elementary step (CH3)3CNH2* → CH3C(CH2)(CH3)NH2* + H* on O-covered Ru(0001) with 9.8 preadsorbed O atoms per nm², slab cell with a surface area of 1.02 nm²
functional: harmonic transition-state theory on optB88-vdW//rev-vdW-DF2
remark: the same calculation in rev-vdW-DF2 missed its lab check on clean surfaces' barriers; any barrier to entering the layer is left out; may be too fast, as any rise to the separated fragments isn't counted
log10 of the reaction probability per collision from the gas (300 °C, if the layer doesn't block it): 0.0